We ran MACE-MPA-0 (machine-learned potential) on TaTiSi (I4/mmm) and found that its G_Hill is 104.5 GPa, its Young's modulus E in the Hill approximation is 261.5 GPa, its C11 is 264.5 GPa, its C12 is 155.0 GPa, its C13 is 94.06 GPa and its C33 is 367.5 GPa.
When Pd3MgIn2 intermetallic (P-3m1, #164) is calculated with PET-OMAD-S (machine-learned potential), the G_Hill is 35.23 GPa, the Young's modulus E in the Hill approximation is 96.22 GPa, the highest Γ-point phonon frequency of the simulation cell is 243.4 1/cm, the mixing energy relative to PdIn and PdMg in the Pm-3m structure is -48.63 meV per atom, the isotropic Poisson ratio (VRH) is 0.366 and the longitudinal wave velocity of the polycrystalline aggregate is 4.172 km s⁻¹.
We ran SevenNet-l3i5+D3(BJ) (machine-learned potential) on Cd2Zn4S2TeSe3 (C2) and found that its G_Hill is 16.30 GPa, its Young's modulus E in the Hill approximation is 44.75 GPa, its isotropic Poisson ratio (VRH) is 0.373, its longitudinal wave velocity of the polycrystalline aggregate is 3.937 km s⁻¹, its aggregate shear-wave velocity VS is 1.771 km s⁻¹ and its Debye temperature derived from elastic moduli is 205.1 K.
We ran DFT (PBEsol) on Au4Mg2S3Se5 (P1, #1) and found that its G_Hill is 24.67 GPa, its Young's modulus E in the Hill approximation is 65.49 GPa, its highest Γ-point phonon frequency of the simulation cell is 350.0 1/cm, its mixing energy relative to MgAu2Se4 and MgAu2S4 in the I41/a structure is 3.843 meV per atom, its isotropic Poisson ratio (VRH) is 0.327 and its longitudinal wave velocity of the polycrystalline aggregate is 3.544 km s⁻¹.
We ran DFT (PBEsol) on Al4P2AsSb (R3m) and found that its G_Hill is 38.64 GPa, its Young's modulus E in the Hill approximation is 98.34 GPa, its C11 is 130.4 GPa, its C12 is 45.48 GPa and its C13 is 38.49 GPa.
We ran PET-MAD-S 1.6 (machine-learned potential) on AlCLuO (P63mc, #186) and found that its G_Hill is 112.0 GPa, its Young's modulus E in the Hill approximation is 273.0 GPa, its C11 is 302.1 GPa, its C12 is 62.10 GPa, its C13 is 108.5 GPa and its C33 is 301.6 GPa.
When the beryllium copper aluminum selenide BeCuAlSe3 (Cm, #8) is calculated with DFT (PBEsol), the G_Hill is 34.57 GPa, the Young's modulus E in the Hill approximation is 89.81 GPa, the isotropic Poisson ratio (VRH) is 0.299, the longitudinal wave velocity of the polycrystalline aggregate is 5.064 km s⁻¹ and the aggregate shear-wave velocity VS is 2.712 km s⁻¹.
We ran PET-OMat-S (machine-learned potential) on LuScV2O8 (I-4) and found that its G_Hill is 48.42 GPa, its Young's modulus E in the Hill approximation is 131.3 GPa, its highest Γ-point phonon frequency of the simulation cell is 796.8 1/cm, its mixing energy relative to LuVO4 and ScVO4 in the I41/a structure is 3.691 meV per atom, its isotropic Poisson ratio (VRH) is 0.356 and its longitudinal wave velocity of the polycrystalline aggregate is 6.237 km s⁻¹.
We ran PET-OMAD-S (machine-learned potential) on Na8Se3S (Pm-3m) and found that its G_Hill is 14.77 GPa, its Young's modulus E in the Hill approximation is 37.32 GPa, its highest Γ-point phonon frequency of the simulation cell is 223.8 1/cm, its mixing energy relative to Na2S and Na2Se in the Fm-3m structure is 2.740 meV per atom, its isotropic Poisson ratio (VRH) is 0.264 and its longitudinal wave velocity of the polycrystalline aggregate is 4.303 km s⁻¹.
We ran DFT (PBEsol) on NaZrAsO5 (C2/c) and found that its G_Hill is 37.89 GPa, its Young's modulus E in the Hill approximation is 95.41 GPa, its isotropic Poisson ratio (VRH) is 0.259, its longitudinal wave velocity of the polycrystalline aggregate is 5.324 km s⁻¹ and its aggregate shear-wave velocity VS is 3.037 km s⁻¹.
When the strontium bismuth oxide Sr2Bi2O7 (Imma, #74) is calculated with MACE-MPA-0 (machine-learned potential), the G_Hill is 53.89 GPa, the Young's modulus E in the Hill approximation is 134.3 GPa, the isotropic Poisson ratio (VRH) is 0.246, the longitudinal wave velocity of the polycrystalline aggregate is 4.870 km s⁻¹, the aggregate shear-wave velocity VS is 2.828 km s⁻¹ and the Debye temperature derived from elastic moduli is 372.3 K.
When Hg2SeTe5Zn4 (P3m1, #156) is calculated with PET-OMAD-S (machine-learned potential), the G_Hill is 18.17 GPa, the Young's modulus E in the Hill approximation is 48.21 GPa, the C11 is 71.60 GPa, the C12 is 31.44 GPa, the C13 is 31.12 GPa and the C33 is 88.54 GPa.